Calculated properties

CCSD(T)//ωB97X-D3(BJ) run on the gas-phase dissociation SiCl3(NMe2) → SiCl2(NMe2) + Cl (remark: not checked against measurements) finished: bond dissociation energy at 0 K = 4.74 eV
HSE06 on r2SCAN+rVV10 geometries run on a free-standing (011) film of 8 cation layers cut from polar orthorhombic (Pca21) HfO2, polar axis c, with 2 × (OH⁻ added on the positive face and H⁺ added on the negative face) per 37 Å² cell (remark: not checked against measurements; includes the effect of the field from its faces' net charge; it may have no barrier to the lower form; rough, as the bare film leaves this phase; only metastable) finished: energy change from the bare film (per pair of charges put on the faces, taking up H2O, negative if favorable) = -0.430 eV
r2SCAN+rVV10 run on scandium and tantalum co-doped Hf0.5Zr0.5O2, monoclinic P21/c polymorph, 6.25% and 6.25% of cation sites respectively, cell and ions relaxed to zero stress, single Hf14Zr14Sc2Ta2O64 SQS cell finished: mean Bader charge of Sc = 2.13 e, mean Bader charge of Hf = 2.72 e, mean Bader charge of Zr = 2.68 e, mean Bader charge of Ta = 3.04 e, mean Bader charge of O = -1.34 e
r2SCAN+rVV10//rev-vdW-DF2 run on reaction TaCp(CO)2* → TaCp(CO)* + CO* on Si-terminated TaSi2(10-12) (remark: the same calculation in rev-vdW-DF2 missed its lab check; the surface itself rearranges; the barrier may be too low, as DFT didn't follow the whole path) finished: activation barrier from the adsorbed reactant = 0.64 eV
r2SCAN ΔSCF on r2SCAN+rVV10 geometries run on bare Ru(0001), Cl atom (in AlCl2; bonded to Al, and to Ru of the surface) of reacted AlCl3 (split into AlCl2 (on Ru) and Cl (on Ru)), coverage 0.99 per nm² (remark: not checked against measurements; other products may be lower) finished: core-level Cl 2p3/2 binding-energy shift (relative to Cl bonded to Al in gaseous AlCl3, after adding the adsorbate-free surface's work function) = -2.85 eV, initial-state part of the Cl 2p3/2 shift (relative to Cl bonded to Al in gaseous AlCl3, after adding the adsorbate-free surface's work function) = 0.25 eV, final-state (screening) part of the Cl 2p3/2 shift (relative to Cl bonded to Al in gaseous AlCl3, after adding the adsorbate-free surface's work function) = -3.10 eV
rev-vdW-DF2 run on the reaction MoN* → Mo* + N* on Mo/N-terminated β-Mo2N(001) (remark: the saddle has no imaginary mode on a rigid slab; the barrier may be too low, as DFT didn't follow the whole path) finished: Mo-N distance in the transition state (breaking bond) = 2.76 Å, net Bader charge on the adsorbate in the transition state = -0.79 e, zero-point correction to the forward barrier = -0.02 eV
DFT (LDA) run on wurtzite ZnO with Al on 8.33% of the cation sites and compensating vacancies on 4.17% of the cation sites, stress-free, one quasi-random Zn42Al4O48 cell (remark: the same calculation in r2SCAN+rVV10 missed its lab check) finished: optical permittivity perpendicular to c = 4.54, optical permittivity along c = 4.63
ωB97M(2)//PBE0-D3(BJ) run on gas-phase reaction BH3 + HF → BH2F + H2 (remark: not checked against measurements; the barrier from the reactants' complex may be much higher) finished: activation enthalpy at 298 K (one step, from separated reactants) = 39.4 kJ/mol
HSE06 on r2SCAN geometries run on amorphous 1:3:6 indium-gallium-zinc oxide, Zn atom (neighbours O at 1.92, 2.03 and 2.06 Å; H at 1.70 Å; nearest metal Zn at 3.16 Å; 1.7 Å from the defect) at an O vacancy holding one H (charge 0; as H on metal; the missing O was bonded to 4 Zn; nearest metals Zn at 2.0 Å, Zn at 2.0 Å, Zn at 2.0 Å, Zn at 2.2 Å and Zn at 3.2 Å) (remark: a learned potential made the glass; it may ionize in a larger cell; this form is never the stable one in HSE06) finished: net s spin on the atom (in its PAW sphere) = 0.006 electrons, net p spin on the atom (in its PAW sphere) = 0.008 electrons, net d spin on the atom (in its PAW sphere) = 0.003 electrons
one-shot HSE06 on r2SCAN+rVV10 orbitals and geometries run on unsupported 6-cation-layer (100) slab cleaved from ferroelectric o-Hf0.5Zr0.5O2 (Pca21), polar c axis, alternating Hf and Zr planes, under -3% biaxial strain, clean surfaces (remark: not checked against measurements; the k-mesh can miss a band edge) finished: ionisation energy (polarization's positive face) = 8.45 eV, ionisation energy (polarization's negative face) = 8.63 eV, electron affinity (polarization's positive face) = 3.16 eV, electron affinity (polarization's negative face) = 3.34 eV, computed band gap (counting any surface states) = 5.29 eV
B2GP-PLYP-D3(BJ)//ωB97X-D3(BJ) run on gaseous Fe(C6H6), name: (benzene)iron (remark: not checked against measurements; a structure keeps a stray imaginary mode) finished: adiabatic ionization energy = 5.35 eV
r2SCAN-D4//ωB97X-D3(BJ) run on polar dissociation of an isolated MoO2F molecule to MoOF⁺ and O⁻ by electron impact (remark: not checked against measurements) finished: thermochemical threshold energy at 0 K = 13.61 eV